Q: What does r2SCAN molecular dynamics give for the As recoil in GaInAs2 (CuAu-ordered zinc blende structure, bonded to 2 Ga and 2 In, 144-atom cell at 0 K, kicked along [1 -0.15 -0.7], 42° from pointing at a bonded neighbour, on a line that passes 1.1 Å from the As atom 4.2 Å ahead, one trajectory after a recoil of 15.7 eV)?
A: The final N_vac(As) is 1, the final N_vac(Ga) is 0.00, the final N_vac(In) is 0.00, the number of surviving interstitials, off-site atoms and antisites is 2, the like-atom replacement count is 0.00 and the final PKA displacement is 5.2 angstrom.